Calculated properties

formula; space group; theory; density [g/cm³]; energy above competing phases [meV/atom]; cohesive energy [eV/atom]; experiment
eta-aluminium fluoride; -; r2SCAN; 2.50; 19; 5.40; AlF3 (R-3c): density 3.07 g/cm³ (288 to 298 K), cohesive energy 5.35 eV per atom (heats of formation)
K2CuP; No. 63; r2SCAN+rVV10; 2.82; -30; 2.81; -